Within OFR2, AuSn (space group #221) is found to have a DOS within ~0.2 eV of EF of 0.423 states/eV per atom, a mean Fermi velocity ⟨vF⟩ of 12.44 10⁵ m/s and a total energy with respect to the P63/mmc structure of 195.3 meV/atom. SnPd5Te2 (space group #139) (+1% isotropic strain within the (001) plane) was studied in DFT-LDA, where its DOS within ~0.2 eV of EF equals 0.428 states/eV per atom. CoBa4 (space group #221) was studied in GGA-PBEsol, where its DOS within ~0.2 eV of EF equals 1.244 states/eV per atom, its Hill-averaged shear modulus GH equals 9.29 GPa, its aggregate Young's modulus Y (VRH) equals 22.95 GPa, its C11 equals 23.15 GPa, its C12 equals 10.03 GPa and its C44 equals 11.74 GPa. Ge3Si2C (space group #8) (external pressure of 6 GPa) was studied in r²SCAN, where its DOS within ~0.2 eV of EF equals 0.066 states/eV per atom. Within PBEsol+SOC, In2Y2La2O (space group #139) (constrained to the La2Sc2In2O lattice) (remark: doubtful: the average over energy may be far from the value at the Fermi level itself, and can even change the other way) is found to have a DOS within ~0.2 eV of EF of 0.699 states/eV per atom. Within rVV10, FeI3 (iron(III) iodide) (space group #148) (constrained to the RuI3 lattice) is found to have a DOS within ~0.2 eV of EF of 1.504 states/eV per atom, a spin polarisation near the Fermi level of -15.69 % and a maximum spin magnetic moment on a single atom of 3.432 Bohr magnetons. Within AM05, Bi2Ni2LaMg (space group #164) is found to have a DOS within ~0.2 eV of EF of 0.603 states/eV per atom. YSe (yttrium monoselenide) (space group #225) (constrained to the YPo lattice) was studied in r²SCAN+SOC, where its DOS within ~0.2 eV of EF equals 0.770 states/eV per atom and its mean Fermi velocity ⟨vF⟩ equals 6.011 10⁵ m/s.